Computed values

PbMnSc (space group P4/nmm) by SevenNet-l3i5 (machine-learned potential) -> minimum optical phonon frequency ω_min at the Γ point (imaginary modes negative) 45.95 cm⁻¹
TaMoAsBi (space group Imm2) by PET-OMAD-S (machine-learned potential) (remark: doubtful: it relaxed to a cell whose proportions differ from the given one's by over 8%) -> minimum optical phonon frequency ω_min at the Γ point (imaginary modes negative) 39.07 cm⁻¹
Pd2Co7 (space group P-31m) by EAM (force field) -> minimum optical phonon frequency ω_min at the Γ point (imaginary modes negative) 91.80 cm⁻¹
C32H16O6 (space group P21/c), at 1 GPa by HSE06+D3(BJ) -> minimum optical phonon frequency ω_min at the Γ point (imaginary modes negative) 16.60 cm⁻¹
Y2S2Te (space group P-3m1) by DFT (PBEsol) -> minimum optical phonon frequency ω_min at the Γ point (imaginary modes negative) 89.94 cm⁻¹, ε∞ (isotropic average) 8.268, directionally averaged long-wavelength refractive index 2.876
BaPbMo2O8 (space group I-4) by MACE-MPA-0 (machine-learned potential) -> minimum optical phonon frequency ω_min at the Γ point (imaginary modes negative) 12.48 cm⁻¹
Ba5Sn (space group P4/mmm) by PET-OMat-S (machine-learned potential) -> minimum optical phonon frequency ω_min at the Γ point (imaginary modes negative) 27.10 cm⁻¹
SnSiN2 (space group P-6m2) by rev-vdW-DF2 -> minimum optical phonon frequency ω_min at the Γ point (imaginary modes negative) -412.2 cm⁻¹